| Compound | Symmetry | Method | Formation energy per atom [eV/atom] |
|---|---|---|---|
| Cs2AcPu2O7 | I4/mmm | r2SCAN+U | -2.97 |
| ScZr7 | Immm | r²SCAN | 0.01 |
| Hf3 In4 Mg1 | #53 | r²SCAN | -0.21 |
| TiAu8Al2 | C2/m | r²SCAN | -0.24 |
| Al2 As4 Ca1 Sr2 | #12 | r2SCAN+rVV10 | -1.12 |
| Ca1 Cu2 Si4 Y1 | #38 | r²SCAN | -0.52 |
| C24H24Cl2CuN8O10 | #2 | r2SCAN+rVV10 | -0.09 |
| CuSnSeF | P4/nmm | r²SCAN | -0.98 |
| La2 Pd1 Rh4 Sb3 | #115 | r²SCAN | -0.86 |
| Fe1 Mg14 Sn1 | #38 | r²SCAN | 0.05 |
| NaCoNbSe3 | P21/m | r²SCAN | -0.90 |
| Fe1 Zn1 | #139 | r²SCAN | 0.00 |